{"compound": "hydroxylated (0001) surface of wurtzite ZnO with 5.6 bridging OH groups per nm²", "system": "surface Zn atom (bonded to 3 O, and to N of the adsorbate; 1.2 Å below the adsorbate-free surface's top heavy atom) beside the adsorbed product of the step O-H* + SnMe(NMe2)3 → O-SnMe(NMe2)2* + HNMe2, θ = 0.92 nm⁻²", "method": "HSE06 ΔSCF on r2SCAN+rVV10 geometries", "remark": "its lab check passed, but had no case like this; the slab has an unscreened polarization field; the slab's own field lowers the top's lines by roughly 0.2 eV against the substrate's; the product may have lower forms", "Zn 2p3/2 BE shift from the substrate signal [eV]": 0.13}
{"compound": "bare TiN(100)", "system": "Zn atom (bonded to Ti of the surface) of the adsorbed product of the step ZnEt* → Zn* + Et* (earlier: ZnEt2 dissociates at its bond to Et), coverage 0.86 per nm²", "method": "RPBE ΔSCF on r2SCAN+rVV10 geometries", "remark": "not checked against measurements; the product may have lower forms", "work-function-corrected Zn 2p3/2 core-level shift relative to Zn bonded to 2 C in gaseous ZnEt2 (adsorbate-free surface Φ added) [eV]": -3.28}
{"compound": "pristine Cu(111)", "system": "Zn atom (bonded to 3 Cu of the surface) of the adsorbed product of the step ZnEt* → Zn* + Et* (earlier: ZnEt2 dissociates at its bond to Et), θ = 1.14 nm⁻²", "method": "RPBE ΔSCF on r2SCAN+rVV10 geometries", "remark": "not checked against measurements; the product may have lower forms", "work-function-corrected Zn 2p3/2 core-level shift relative to Zn bonded to 2 C in gaseous ZnEt2 (adsorbate-free surface Φ added) [eV]": -2.16}